{"compound": "BaSrTl4O4", "space_group": "P2/m", "method": "HSE06 hybrid DFT", "remark": "doubtful: it includes the strain energy of another functional's geometry", "E_form [eV atom⁻¹]": -1.36}
{"compound": "MgSr", "space_group": "Pm-3m", "method": "HSE06 hybrid DFT", "E_form [eV atom⁻¹]": -0.05}
{"compound": "Ni9GeSb2", "space_group": "P4/mmm", "method": "r2SCAN meta-GGA", "E_form [eV atom⁻¹]": -0.13}
{"compound": "orthorhombic SnSrOSe2", "space_group": "P212121", "method": "MACE-MPA-0 (machine-learned potential)", "E_form [eV atom⁻¹]": -1.45}
{"compound": "tetragonal BiPd6Ti", "space_group": "P4/mmm", "method": "PET-MAD-S 1.6 (machine-learned potential)", "E_form [eV atom⁻¹]": -0.47}
{"compound": "tetragonal Ag6Ir", "space_group": "I4/mmm", "method": "PET-OMat-S (machine-learned potential)", "E_form [eV atom⁻¹]": 0.17}
{"compound": "monoclinic ordered ZnS0.5Se0.5", "space_group": "Cm", "system": "Cm order with 44% unlike pairs", "method": "r2SCAN meta-GGA", "E_form [eV atom⁻¹]": -0.90}
{"compound": "tetragonal HfSc2BaO6", "space_group": "P4/mmm", "method": "MACE-MPA-0+D3(BJ) (machine-learned potential)", "E_form [eV atom⁻¹]": -3.10}
{"compound": "tetragonal InRhIrTi", "space_group": "I-4m2", "method": "r2SCAN+SOC", "remark": "doubtful: it includes the strain energy of another functional's geometry", "E_form [eV atom⁻¹]": -0.72}
{"compound": "orthorhombic TaLu2N3O", "space_group": "Immm", "method": "r2SCAN meta-GGA", "E_form [eV atom⁻¹]": -1.86}
{"compound": "α-quartz SiO2", "space_group": "P3221", "method": "SCAN+rVV10", "E_form [eV atom⁻¹]": -3.11, "experimental value": "formation enthalpy -910.9 kJ/mol, or -3.147 eV/atom (low quartz (α-quartz), 298 K)"}
{"compound": "tetragonal NbSrNO2", "space_group": "P4/mmm", "method": "HSE06 hybrid DFT", "remark": "doubtful: it includes the strain energy of another functional's geometry", "E_form [eV atom⁻¹]": -2.35}
{"compound": "orthorhombic Ga2SeTe2", "space_group": "Imm2", "method": "HSE06 hybrid DFT", "E_form [eV atom⁻¹]": -0.51}
{"compound": "tetragonal LiMgSrSi2", "space_group": "P42/mmc", "method": "DFT-LDA", "E_form [eV atom⁻¹]": -0.40}
{"compound": "tetragonal In5MnYb", "space_group": "P4/mmm", "method": "GGA-PBEsol", "E_form [eV atom⁻¹]": -0.20}
{"compound": "trigonal Sn3Ta2S10", "space_group": "P-3m1", "method": "DFT-LDA", "remark": "doubtful: it includes the strain energy of another functional's geometry", "E_form [eV atom⁻¹]": -0.86}